Calculated properties

MACE-MPA-0 (machine-learned potential) run on Ta2Co3Al (Cmmm) finished: volume = 13.5 Å³ per atom
r²SCAN0 run on SnGeSTe (Pm), +3% uniaxial strain along [010], other dimensions held finished: calculated direct band gap = 1.751 eV